* Fd-3m Fe3O4(100) on F-43m InP(100), fit 2: r2SCAN+rVV10 (remark: this method failed a lab check: work of separation) ideal work of separation 1.37 J m-2